formula	symmetry	case	method	work function φ [eV]
YPdZn	Pnma	(001) surface, ending in Zn over Pd	r2SCAN	4.02
ScRuSi	P-62m	(11-21) surface, ending in 2 Si over 2 Sc	r2SCAN	4.01
Gd1 Ge2 Pd2(101) surface	I4/mmm, tetragonal	terminated by Gd over Pd	r2SCAN	2.65
FeSi-type OsSi(111) surface	P2₁3, cubic	terminated by half a plane of Os over 3 Si	r2SCAN	4.70
Mg1 Sc2 Zr1(001) surface	P4/mmm, tetragonal	terminated by Mg over Sc	r2SCAN	3.09
Co7 Ni1(110) surface	Fm3̄m, cubic	terminated by 4 Co over Co₃Ni	r2SCAN	4.45
Hf9 Mo4 Si1(101̄0) surface	P6₃/mmc, hexagonal	terminated by half a plane of Hf over 2 Hf and Si	r2SCAN	3.61
Ga4 Li1 Y1(101̄0) surface	P6̄m2, hexagonal	terminated by LiY over 2 Ga	r2SCAN	2.64